Calculated properties

Crystal & Space group & Method & Relative energy vs. the Cm ordering with 57% heteroatomic pairs [meV atom⁻¹] \\
\hline
YGaAlN$_3$ & P2$_1$ & DFT (PBE) & -2.689 \\